Simulation summary

When MnNb2O6 in P42/mnm is calculated with DFT (r2SCAN), the minimum of the donor d character at the valence band edge and the acceptor d character at the conduction band edge is 59 %. We ran r²SCAN+U on Fe2ScNbO6 in P1 and found that its minimum of the donor d character at the valence band edge and the acceptor d character at the conduction band edge is 60 %.